Be2GeTe4 in I-4, no. 82 / r2SCAN+rVV10 / volume 26.5 Å³ per atom
CeIr3B in Cm / r2SCAN (remark: the magnetic order is undecided) / largest atomic moment 0.62 μB / magnetisation 0.05 T / size of the spin polarisation at Fermi level 31 % / lead of parallel spins over the best other order 0.0 meV per magnetic atom